Be2GaPTe2 (P63mc, #186)
functional: r2SCAN
shear elastic modulus: 46 GPa
Young's modulus E: 113 GPa

GdPd (Pm-3m)
functional: r2SCAN
shear elastic modulus: 29 GPa
Young's modulus E: 78 GPa

Li2NiHfO4 (I-4m2)
functional: r2SCAN
shear elastic modulus: 102 GPa
Young's modulus E: 248 GPa

IrPb2 (I4/mcm, #140)
functional: r2SCAN
shear elastic modulus: 31 GPa
Young's modulus E: 85 GPa

Tl2GeTe5 (I4/mcm, #140), spin-restricted
functional: r2SCAN+rVV10
shear elastic modulus: 11.2 GPa
Young's modulus E: 29.3 GPa

ScBeB (P-62m, #189)
functional: PBE
shear elastic modulus: 108 GPa
Young's modulus E: 255 GPa

Dy2O2Te (I4/mmm)
functional: r2SCAN+rVV10
shear elastic modulus: 48 GPa
Young's modulus E: 122 GPa

IrPt2B2 (P63/mmc, #194)
functional: r2SCAN
shear elastic modulus: 24 GPa
Young's modulus E: 69 GPa

EuRhAs (Pnma, #62)
functional: r2SCAN
shear elastic modulus: 43 GPa
Young's modulus E: 110 GPa

EuRe2B6 (Immm, #71)
functional: PBE
shear elastic modulus: 147 GPa
Young's modulus E: 368 GPa

strontium bromoiodide (SrIBr) (Pnma, #62)
functional: r2SCAN
shear elastic modulus: 13 GPa
Young's modulus E: 35 GPa

Na2O2·2H2O (C2/m, #12)
functional: r2SCAN+rVV10
shear elastic modulus: 23 GPa
Young's modulus E: 59 GPa